DFT results

crystal, system, method, remark, "magnitude of the cation off-centring relative to the anions, parallel to the surface, at the centre of the film [Å]", out-of-plane polar displacement of cations relative to anions at the film centre (magnitude) [Å]
a free-standing (001) film of 6 cation layers cut from tetragonal (P42/nmc) HfO2, "indexed on a 3.6 × 3.6 × 5.2 Å cell, with 2 × (O added as a peroxide) on each face per 25 Å² cell", r2SCAN+rVV10, not checked against measurements; it may have no barrier to the lower form; only metastable, 0.036, 0.000
unsupported (110) nanosheet comprising 6 cationic layers of t-ZrO2 (P42/nmc), "2 adsorbed NH3 per face per 26 Å² surface unit cell, indices based on a 3.6 × 3.6 × 5.2 Å unit cell", r2SCAN+rVV10, not checked against measurements; it may have no barrier to the lower form; only metastable, 0.023, 0.000
freestanding (010)-oriented monoclinic Hf0.5Zr0.5O2 (P21/c) thin film with a thickness of 6 cation layers, "Hf/Zr alternating plane by plane, 2×1 in-plane cell, unpassivated", r2SCAN+rVV10, not checked against measurements, 0.050, 0.006